DFT results

We ran r2SCAN+rVV10 on polar orthorhombic (Pca21) ZrO₂ with Ge on 3.12% of the cation sites (zero external stress, single Zr₃₁GeO₆₄ SQS cell, concerted ferroelectric switching via tetragonal geometry) (remark: this method missed its lab check; real films switch at far lower fields) and found that its intrinsic coercive field from the path's steepest slope (forward) is 7.8 MV/cm and its intrinsic coercive field from the path's steepest slope (backward) is 7.8 MV/cm.
We ran GGA-PBEsol on polar orthorhombic (Pca21) Hf₀.₅Zr₀.₅O₂ with Ge on 6.25% of the cation sites ((001) epitaxial film, biaxial strain of -1%, alloy modelled by one Hf₁₅Zr₁₅Ge₂O₆₄ SQS, spatially uniform switching by oxygen transit through the metal planes, via Pbcm) (remark: the same calculation in r2SCAN+rVV10 missed its lab check; real films switch at far lower fields) and found that its intrinsic coercive field from the path's steepest slope (forward) is 16.3 MV/cm and its intrinsic coercive field from the path's steepest slope (backward) is 16.5 MV/cm.
We ran LDA on vacancy-compensated La-doped Pca2₁ Hf₀.₅Zr₀.₅O₂, La on 6.25% of cation sites and vacancies on 1.56% of O sites (zero external stress, single Hf₁₅Zr₁₅La₂O₆₃ SQS cell, concerted ferroelectric switching by O migration across the cation layers via Pbcm) (remark: the same calculation in r2SCAN+rVV10 missed its lab check; real films switch at far lower fields) and found that its intrinsic coercive field from the path's steepest slope (forward) is 17.6 MV/cm and its intrinsic coercive field from the path's steepest slope (backward) is 17.2 MV/cm.
When vacancy-compensated Sc-doped Pca2₁ Hf₀.₅Zr₀.₅O₂, Sc on 6.25% of cation sites and vacancies on 1.56% of O sites ((001) film, -3% biaxial strain, Hf₁₅Zr₁₅Sc₂O₆₃ SQS cell, homogeneous polarization switching via the tetragonal phase) is calculated with LDA (remark: the same calculation in r2SCAN+rVV10 missed its lab check; real films switch at far lower fields), the intrinsic coercive field from the path's steepest slope (forward) is 10.3 MV/cm and the intrinsic coercive field from the path's steepest slope (backward) is 10.1 MV/cm.
We ran r2SCAN+rVV10 on wz-ZnO with 6.25% of the O sites vacant and no compensating defects (Zn₄₈O₄₅ cell relaxed to zero stress, spatially uniform P reversal passing through the layered hexagonal configuration) (remark: this method missed its lab check; real films switch at far lower fields) and found that its intrinsic coercive field from the path's steepest slope (forward) is 18.9 MV/cm and its intrinsic coercive field from the path's steepest slope (backward) is 18.9 MV/cm.
When wurtzite GaN with Ca on 8.33% of the cation sites and Zr on 8.33% of the cation sites (stress-free, one quasi-random Ga40Ca4Zr4N48 cell, uniform polarization reversal through the layered hexagonal structure) is calculated with r2SCAN+rVV10 (remark: this method missed its lab check; real films switch at far lower fields), the intrinsic coercive field from the path's steepest slope (forward) is 31.4 MV/cm and the intrinsic coercive field from the path's steepest slope (backward) is 28.3 MV/cm.
When the noncentrosymmetric orthorhombic Pca2₁ polymorph of Hf₀.₅Zr₀.₅O₂ (ε = +3% (biaxial), (001) film, Hf₁₆Zr₁₆O₆₄ SQS supercell, uniform P reversal, spacer and polar layers trading places) is calculated with LDA (remark: the same calculation in r2SCAN+rVV10 missed its lab check; real films switch at far lower fields), the intrinsic coercive field from the path's steepest slope (forward) is 32.9 MV/cm and the intrinsic coercive field from the path's steepest slope (backward) is 36.1 MV/cm.
We ran GGA-PBEsol on HfO₂ in the polar orthorhombic Pca2_1 structure with Y replacing 12.5% and Si replacing 6.25% of the cations, charge-balanced by vacancies on 3.12% of the O sites (zero external stress, single Hf₂₆Y₄Si₂O₆₂ SQS cell, concerted ferroelectric switching by O migration across the cation layers via Pbcm) (remark: the same calculation in r2SCAN+rVV10 missed its lab check; the polar phase is strongly distorted; real films switch at far lower fields) and found that its intrinsic coercive field from the path's steepest slope (forward) is 18.8 MV/cm and its intrinsic coercive field from the path's steepest slope (backward) is 29.9 MV/cm.
When vacancy-compensated Er-doped Pca2₁ HfO₂, Er on 12.5% of cation sites and vacancies on 3.12% of O sites (zero external stress, single Hf₂₈Er₄O₆₂ SQS cell, concerted ferroelectric switching via tetragonal geometry) is calculated with r2SCAN+rVV10 (remark: this method missed its lab check; real films switch at far lower fields), the intrinsic coercive field from the path's steepest slope (forward) is 9.8 MV/cm and the intrinsic coercive field from the path's steepest slope (backward) is 3.2 MV/cm.
When Ce-doped o-HfO₂ (Pca2₁) at 12.5% of the cation sites, with the dopants layered in successive adjacent cation planes perpendicular to b (mechanically free, Hf₂₈Ce₄O₆₄ cell, homogeneous polarization reversal along the pathway through the tetragonal polymorph) is calculated with GGA-PBEsol (remark: the same calculation in r2SCAN+rVV10 missed its lab check; real films switch at far lower fields), the intrinsic coercive field from the path's steepest slope (forward) is 13.5 MV/cm and the intrinsic coercive field from the path's steepest slope (backward) is 13.5 MV/cm.
We ran r²SCAN on wurtzite-structure Al₀.₆₇Sc₀.₃₃N containing 8.33 at.% magnesium and 8.33 at.% hafnium relative to total cations (σ = 0, Al₂₄Sc₁₆Hf₄Mg₄N₄₈ SQS (one configuration), homogeneous P reversal, wurtzite → h-BN-like → inverted wurtzite) (remark: the same calculation in r2SCAN+rVV10 missed its lab check; real films switch at far lower fields) and found that its intrinsic coercive field from the path's steepest slope (forward) is 6.3 MV/cm and its intrinsic coercive field from the path's steepest slope (backward) is 4.7 MV/cm.
When polar orthorhombic (Pca21) ZrO2 with Ti on 25% of the cation sites (stress-free, one quasi-random Zr24Ti8O64 cell, uniform polarization reversal with oxygen crossing the cation planes, through Pbcm) is calculated with LDA (remark: the same calculation in r2SCAN+rVV10 missed its lab check; real films switch at far lower fields), the intrinsic coercive field from the path's steepest slope (forward) is 12.0 MV/cm and the intrinsic coercive field from the path's steepest slope (backward) is 12.1 MV/cm.